Calculated properties

hydrogen-passivated silicon (001) 2×1 surface having SB steps with rebonded edge atoms, reaction SnH4(g) + H* → SnH3* + H2(g) (exchange with a surface group; the two bonds swap partners) at a surface Si atom that is rebonded to a step, 4.73 nm² supercell by r²SCAN+rVV10 (remark: not checked against measurements; a lower path may exist) => energy barrier measured from the adsorbed state 2.25 eV, TS energy vs. separated reactants 2.00 eV, reverse activation energy from the adsorbed products 2.48 eV, overall energy barrier including desorption (largest rise from any state to a later one) 2.25 eV
bare TiN(100) surface, reaction SiMe3(NEt2) → SiMe3* + NEt2* (SiMe3(NEt2) = (diethylamino)trimethylsilane), surface cell area 1.16 nm² by optB88-vdW//r²SCAN+rVV10 (remark: r2SCAN+rVV10 missed its lab check on barriers) => reaction barrier from the adsorbed state 1.47 eV, apparent activation energy relative to the separated reactants 0.47 eV
Re(0001) at a terrace loading of 8.6 O/nm², etch step *ReO2 + *O → ReO3(g) (the Re is an adatom, and takes O from the terrace), 1.05 nm² supercell by RPBE//r²SCAN+rVV10 (remark: not checked against measurements; a higher saddle may lie on the way) => kinetic barrier 0.91 eV, reverse activation energy from the adsorbed products 0.67 eV
β-Si3N4(0001) with 6.0 OH and 6.0 NH per nm², carrying the product of O-H* + MoOF4 → O-MoOF3* + HF, reaction MoOF3* + H2 → MoHF3(OH)*, 1.50 nm² cell by optB88-vdW//r²SCAN+rVV10 (remark: not checked against measurements; the precursor's own reaction is doubtful; the slab has a lower form) => reaction barrier from the adsorbed state 2.23 eV, apparent activation energy relative to the separated reactants 2.11 eV, reaction energy with the products still adsorbed and the surface annealed, referenced to the separated reactants 1.12 eV
a-HfO<sub>2</sub> with an OH site density of 6.7 sites/nm², reaction MoO2Br2 → MoO2Br* + Br*, surface cell area 1.19 nm² by optB88-vdW//r²SCAN+rVV10 (remark: r2SCAN+rVV10 missed its lab check on barriers; a lower path may exist; one patch of a glass that a learned potential made; other bonds change too; the saddle may be that of another motion) => reaction barrier from the adsorbed state 0.56 eV, apparent activation energy relative to the separated reactants -1.21 eV
Cu<sub>2</sub>O(100) model of the Cu native oxide, with 5.6 bridging OH sites per nm², reaction AlMe3 → C3H8Al* + H* (by C-H scission; AlMe3 = trimethylaluminium), surface cell area 1.43 nm² by rev-vdW-DF2//r²SCAN+rVV10 (remark: r2SCAN+rVV10 missed its lab check on barriers; a lower path may exist) => reaction barrier from the adsorbed state 1.37 eV, apparent activation energy relative to the separated reactants 0.22 eV
α-cristobalite SiO2(101) with 4.9 single silanols per nm², reaction O-Co(C5H5)* + H2O + H2O → O-Co(OH)* + CpH + H2O (co-reactant's ligand exchange; following O-H* + CoCp2 → O-Co(C5H5)* + CpH; the grafted Co is bonded to one O and one OH of the surface), 1.63 nm² cell by RPBE//r²SCAN+rVV10 (remark: r2SCAN+rVV10 missed its lab check on barriers; a spin crossing wasn't calculated; the reference surface isn't in its lowest form; the reference surface relaxed to a lower form) => energy barrier measured from the adsorbed state 1.20 eV, TS energy vs. separated reactants 0.40 eV, reverse activation energy from the adsorbed products 0.75 eV, overall energy barrier including desorption (largest rise from any state to a later one) 1.20 eV
4H-SiC(000-1) with all other sites capped by H, reaction C2H4(g) → C2H4* (addition to dangling bonds; one C atom bonds to each site) at two neighbouring top atoms (bare C and bare C), 0.98 nm² supercell by RPBE//r²SCAN+rVV10 (remark: r2SCAN+rVV10 missed its lab check on barriers; a spin crossing wasn't calculated; a structure isn't fully relaxed; its electronic state is in doubt) => energy barrier measured from the adsorbed state 0.16 eV, ΔE‡_overall, largest rise from any state to a subsequent one 0.33 eV
amorphous InGaZnO<sub>4</sub> surface bearing 6.9 OH groups per nm², reaction O-H* + O-Si(SiCl3)Cl2* → (O)2Si(SiCl3)Cl* + HCl (later ligand exchange; following O-H* + Si2Cl6 → O-Si(SiCl3)Cl2* + HCl; the grafted Si is bonded to one O of the surface; SiCl3 = trichlorosilyl), 1.16 nm² supercell by RPBE//r²SCAN+rVV10 (remark: r2SCAN+rVV10 missed its lab check on barriers; may be largely strain; one patch of a glass that a learned potential made) => ΔE‡ 0.56 eV, reverse activation energy from the adsorbed products 0.60 eV, overall energy barrier including desorption (largest rise from any state to a later one) 0.56 eV
Si(001)-(2×1):H with one As atom at the nearest non-bonded equivalent top-layer site to the reaction site, reaction H* + H* → H2(g) (recombinative desorption) at the two atoms of one dimer (Si-H and Si-H), As without H, 2.36 nm² supercell by rev-vdW-DF2//r²SCAN+rVV10 (remark: r2SCAN+rVV10 missed its lab check on barriers) => ΔE‡ 2.51 eV, reverse activation energy from the adsorbed products 0.62 eV
hydrogen-passivated Si<sub>0.5</sub>Ge<sub>0.5</sub>(100)-(2×1) surface with a single H on every dimer atom, reaction Si-H* + BuSH → Si-SBu* + H2 (BuSH = butanethiol), surface cell area 1.22 nm² by ωB97M-V//r²SCAN+rVV10 (remark: r2SCAN+rVV10 missed its lab check on barriers; one random arrangement of the alloy) => reaction barrier from the adsorbed state 1.98 eV, apparent activation energy relative to the separated reactants 1.49 eV
a-TiO<sub>2</sub> with an OH site density of 4.1 sites/nm², reaction O-[C4H12NSi]* + MoCl5 → O-MoCl4* + [C4H12NSi]Cl* at a full inhibitor layer of bis(dimethylamino)dimethylsilane (bound by SiMe2(NMe2)2 + H* → SiC4H12N* + C2H7N; 2.0 per nm²), surface cell area 1.46 nm² by r²SCAN+rVV10 (remark: not checked against measurements; one patch of a glass that a learned potential made; the adsorbed precursor is ionized, so this holds only at about one per cell) => reaction barrier from the adsorbed state 0.98 eV
bare Ru(0001) surface, reaction Ru(PhEt)(Et-chd) → Ru(PhEt)* + Et-chd* (Ru(PhEt)(Et-chd) = (1-ethyl-1,4-cyclohexadiene)(ethylbenzene)ruthenium), surface cell area 1.01 nm² by RPBE//r²SCAN+rVV10 (remark: r2SCAN+rVV10 missed its lab check on barriers; a higher saddle may lie on the way; crowded by its periodic images; the adsorbed molecule has a nearly broken bond) => reaction barrier from the adsorbed state 0.41 eV
clean GaP(110) surface, reaction N (adatom) + P (top layer) → N (top layer) + P (adatom) (an adatom's exchange into the top layer), 1.25 nm² supercell by RPBE//r²SCAN+rVV10 (remark: not checked against measurements) => activation barrier relative to an intermediate 1.25 eV, reverse barrier from an intermediate 1.15 eV
a-Ta<sub>2</sub>O<sub>5</sub> with an OH site density of 4.7 sites/nm², reaction O-H* + Hf(NO3)4 → O-Hf(NO3)3* + HNO3, surface cell area 1.27 nm² by r²SCAN+rVV10 (remark: this method missed its lab check on barriers; one patch of a glass that a learned potential made; the saddle may be that of another motion; the slab has a lower form) => reaction barrier from the adsorbed state 1.37 eV, apparent activation energy relative to the separated reactants -1.12 eV
hydroxylated monoclinic ZrO<sub>2</sub>(-111) with 4.5 bridging OH nm⁻², reaction MoOCl4 → MoOCl3* + Cl*, surface cell area 1.33 nm² by optB88-vdW//r²SCAN+rVV10 (remark: r2SCAN+rVV10 missed its lab check on barriers; includes a rearrangement of the surface) => reaction barrier from the adsorbed state 0.75 eV
Ge(100)-2×1 covered by OH and H (one each per dimer), same-side OH arrangement along the dimer row, reaction O-H* + MoO2Cl2 → O-MoO2Cl* + HCl (first ligand exchange), 1.28 nm² supercell by RPBE//r²SCAN+rVV10 (remark: r2SCAN+rVV10 missed its lab check on barriers) => energy barrier measured from the adsorbed state 0.72 eV, TS energy vs. separated reactants 0.81 eV, reverse activation energy from the adsorbed products 0.28 eV, overall energy barrier including desorption (largest rise from any state to a later one) 0.81 eV
GaN(10-10), with one F on each top Ga and one H on each top N, etch step *NH + HBr(g) → Br (on 1 Ga) + *NH-H (HBr splitting its H-Br bond), 0.99 nm² cell by HSE06-D3(BJ)//r²SCAN+rVV10 (remark: not checked against measurements) => activation energy E<sub>a</sub> with respect to the adsorbed reactant state 2.00 eV, E<sub>TS</sub> (relative to separated reactants) 1.48 eV, energy barrier for the reverse reaction 0.65 eV
bare W(110) surface, reaction Ru(EtCp)2 → Ru(EtCp)* + EtCp* (Ru(EtCp)2 = bis(ethylcyclopentadienyl)ruthenium), surface cell area 1.13 nm² by RPBE//r²SCAN+rVV10 (remark: r2SCAN+rVV10 missed its lab check on barriers; a higher saddle may lie on the way; crowded by its periodic images; the adsorbed molecule has a nearly broken bond) => reaction barrier from the adsorbed state 0.58 eV
otherwise clean Ge(001)-2×1, with one Sb atom as the first atom's partner in its dimer, reaction Cl* + H* → HCl(g) (recombinative desorption) at neighbouring atoms of two dimers in one row (Ge-Cl and Ge-H), 2.56 nm² cell by rev-vdW-DF2//r²SCAN+rVV10 (remark: r2SCAN+rVV10 missed its lab check on barriers; no saddle was found) => ΔE‡ 1.68 eV
AlN(10-10) fully covered by NH<sub>2</sub> on the top Al sites and H on the top N sites, one per site, reaction N-H* + SiMe3(NMe2) → N-SiMe3* + HNMe2 (first ligand exchange), 0.93 nm² supercell by HSE06-D3(BJ)//r²SCAN+rVV10 (remark: r2SCAN+rVV10 missed its lab check on barriers) => energy barrier measured from the adsorbed state 1.88 eV, TS energy vs. separated reactants 1.24 eV, reverse activation energy from the adsorbed products 2.01 eV, overall energy barrier including desorption (largest rise from any state to a later one) 1.88 eV
bare Al(111) surface, etch step HBr(g) → Br (on 1 Al) + H (on 3 Al) (HBr breaking its H-Br bond), 1.10 nm² supercell by r²SCAN+rVV10 (remark: not checked against measurements) => energy barrier from the adsorbed state 0.11 eV, E<sub>TS</sub> relative to the separated reactants -0.11 eV, energy barrier for the back reaction 1.14 eV